K2CaCdSb2 (P-4m2), -1.2% uniaxial strain along [100] by HLE17 => computed minimum direct energy gap 1.188 eV
kesterite BeCu2SnSe4 by evGW@r2SCAN => computed band gap Eg 1.05 eV
CaZn3S4 (#38) by r2SCAN-L => cell volume per atom 22.1 Å^3/atom
LaAuAs (#109) by r2SCAN meta-GGA => density of electronic states g(E) within roughly 0.2 eV on either side of the Fermi level 0.521 states/eV per atom
MgZnSn2As4 (#82) by DFT-LDA => cell volume per atom 26.0 Å^3/atom
Ta6Nb (R-3) by BEEF-vdW => cell volume per atom 18.3 Å^3/atom
YSc2Ga2N5 (#139) by HSE06 hybrid DFT => cell volume per atom 11.4 Å^3/atom
Cu7Al (#187) by WC (remark: doubtful) => density of electronic states g(E) within roughly 0.2 eV on either side of the Fermi level 0.235 states/eV per atom
Cd4SSeTe2 (#111) by HSE06 hybrid DFT => computed band gap Eg 1.33 eV
HgTe (#216), +3% uniaxial strain along [111], other dimensions held by HSE06 hybrid DFT => computed band gap Eg 0.00 eV [experiment: unstrained HgTe (F-43m): band gap = 0.0 eV (300 K)]
Ti4AuC2S (P-6m2) by BLYP => density of electronic states g(E) within roughly 0.2 eV on either side of the Fermi level 0.638 states/eV per atom
Ti2PtNiGe2 (#160), -1% uniaxial strain along [0001] by r2SCAN meta-GGA => cell volume per atom 16.1 Å^3/atom